First-principles data

otherwise H-covered Si(001)-2×1, reaction H2O(g) → OH* + H* (dissociative adsorption) at the two atoms of one dimer (bare Si and bare Si), 2.36 nm² cell | rev-vdW-DF2//r2SCAN+rVV10 (remark: r2SCAN+rVV10 missed its lab check on barriers) | activation energy from the adsorbed state 0.22 eV | ΔE<sub>TS</sub> with reactants at infinite separation as reference -0.45 eV | activation energy for the back reaction 2.08 eV
methylated amorphous SiO<sub>2</sub> with 2.8 × 10¹⁴ Si-CH<sub>3</sub>/cm² and 1.4 × 10¹⁴ OH/cm² (SiOCH model), reaction O-H* + TiI4 → O-TiI3* + HI, 1.45 nm² cell | rev-vdW-DF2//r2SCAN+rVV10 (remark: r2SCAN+rVV10 missed its lab check on barriers; one patch of a glass that a learned potential made; the slab may have a lower form) | activation barrier from the adsorbed state 0.51 eV | ΔE‡ relative to the separated reactants -0.04 eV
bare (110) face of tungsten, reaction C2H5O* → C2H4O + H* at a full inhibitor layer of ethanol (bound by EtOH → C2H5O* + ½ H2; 6.7 per nm²), 1.48 nm² cell | r2SCAN+rVV10 (remark: this method missed its lab check on layers' densities and losses) | activation energy barrier 0.73 eV | ΔE<sub>rxn</sub> (adsorbed products) 0.07 eV | reaction energy including product desorption 1.47 eV | E<sub>des</sub> of the gaseous product 1.41 eV
amorphous Si3N4 with 4.3 NH2 and 4.3 NH per nm², reaction N-H* + Hf(NEtMe)4 → N-Hf(NEtMe)3* + HNEtMe (Hf(NEtMe)4 = tetrakis(ethylmethylamido)hafnium) at a full inhibitor layer of acetylacetone (enol) (bound by Hacac + NH2* → C5H7O2* + NH3; 3.4 per nm²), less one molecule per cell,, 1.16 nm² cell | HSE06-D3(BJ)//r2SCAN+rVV10 (remark: not checked against measurements; crowded by its periodic images; from a constrained structure, not a true saddle; its edge-sharing tetrahedra may be unusually reactive; one patch of a glass that a learned potential made; the slab has a lower form) | activation barrier from the adsorbed state 2.70 eV
a-HfO<sub>2</sub> (6.7 OH/nm²), reaction Hf(MeCp)2Me2 → Hf(MeCp)2Me* + Me* (Hf(MeCp)2Me2 = dimethylbis(methylcyclopentadienyl)hafnium), 1.19 nm² cell | ωB97M-V//r2SCAN+rVV10 (remark: r2SCAN+rVV10 missed its lab check on barriers; a lower path may exist; crowded by its periodic images; one patch of a glass that a learned potential made; other bonds change too) | activation barrier from the adsorbed state 1.56 eV
bare (111) face of copper, reaction CoCp2 → CoC5H5* + C5H5* (CoCp2 = bis(cyclopentadienyl)cobalt), 0.88 nm² cell | rev-vdW-DF2//r2SCAN+rVV10 (remark: r2SCAN+rVV10 missed its lab check on barriers; a higher saddle may lie on the way) | activation barrier from the adsorbed state 1.69 eV | ΔE‡ relative to the separated reactants 0.62 eV
otherwise clean Si(001) 2×1 surface with one Ge atom in the nearest equivalent outermost-layer site not bonded to the site, reaction SiH2* → SiH* + H* (decomposition of an adsorbed fragment; the group's H moves to a surface Si atom that is bonded to its site) bridging neighbouring atoms of two dimers in one row (Si and Si), 2.36 nm² cell | RPBE//r2SCAN+rVV10 (remark: r2SCAN+rVV10 missed its lab check on barriers; the reference surface relaxed to a lower form) | reaction barrier 0.79 eV | activation energy for the back reaction 0.78 eV